Crystal, System, Theory, Density of states within about 0.2 eV of the Fermi energy [states/eV per atom]
TiPtSi2, "thin (010)-oriented layer, ≈9-Å-thick layer with the outermost Si substituted by Al, indices in the ordered crystal's lattice basis", GGA-PBE, 0.611